trigonal Cs₂LiRhBr₆ [No. 164] by PBEsol (remark: doubtful) -> electron effective mass m* 1.20 mₑ
trigonal Ba₃S₂Se [No. 164] by HSE06 -> electron effective mass m* 0.42 mₑ
rhombohedral CdIn₂GeO₆ [No. 148] by TM -> electron effective mass m* 0.17 mₑ
trigonal FrRbAg₂Te₂ [No. 164] by r2SCAN -> electron effective mass m* 0.10 mₑ
KIrTe2 [P63/mmc] by PBEsol -> electron effective mass m* 0.24 mₑ
tetragonal Ag₂ZnSiO₄ [No. 121] by r2SCAN -> electron effective mass m* 0.33 mₑ
triclinic ordered Mg₀.₅Cd₀.₅Se₀.₂₅S₀.₇₅ [No. 1] by optPBE-vdW -> electron effective mass m* 0.18 mₑ
VCuSe2 [P63mc] by HISS (remark: doubtful: the run may have ended in a false, metastable or unconverged electronic or spin state) -> electron effective mass m* 0.37 mₑ
Sr2Hf3O8 [C2/m] by vdW-DF-cx (remark: doubtful) -> electron effective mass m* 1.37 mₑ
monoclinic Rb₂SnZn₂Te₄ [No. 12] by PBEsol (remark: doubtful) -> electron effective mass m* 0.40 mₑ
CsRb2KH4 [Cmmm] by HSEsol -> electron effective mass m* 0.48 mₑ
NaCa2BiO [P4/mmm] by r2SCAN -> electron effective mass m* 0.18 mₑ
monoclinic SrCaMgS₃ [No. 15] by PBEsol (remark: doubtful) -> electron effective mass m* 0.42 mₑ
monoclinic Li₅InO₄ [No. 12] by v2-sregTM -> electron effective mass m* 0.52 mₑ
tetragonal GaAl₂P₂As [No. 119] by r2SCAN (remark: doubtful) -> electron effective mass m* 0.34 mₑ
monoclinic Mg₂Zn₄S₂TeSe₃ [No. 5] by LDA -> electron effective mass m* 0.14 mₑ